Simulation summary

Within r2SCAN, Cr3CAs (space group Cmcm, orthorhombic) is found to have a volume per atom of 12.6 Å³ per atom.
The (010) surface of InAl3N4 (space group Cm) (ending in InAl3N4 over InAl3N4, from the bulk band edges) was studied in HSE06, where its ionization potential (IP) equals 5.99 eV.
The (20-1) surface of Bi2S3 (space group C2/m) (ending in S over S and 2 Bi, from the bulk band edges) was studied in r²SCAN+rVV10, where its ionization potential (IP) equals 6.04 eV.
Sc5Si2Te (101) (space group I4/mcm, tetragonal) (outermost layer a half layer of Sc, subsurface Sc and Si) was studied in r2SCAN, where its μ_loc (topmost Sc atoms) equals 0.61 Bohr magnetons.